Calculated properties

Task: estimate the r2SCAN meta-GGA result for monoclinic LiBe4N3 (P21).
Answer: shear modulus 103 GPa and Young's modulus 253 GPa

Q: What does r²SCAN+U give for orthorhombic CuMnO2 (Pnma)?
A: The formation energy is -1.50 eV/atom.